Simulation summary

GGA-PBEsol gives Sc2YS3 in P-3m1 (-1% uniaxial strain along [11-20]) an average volume per atom of 18.1 Å³ per atom.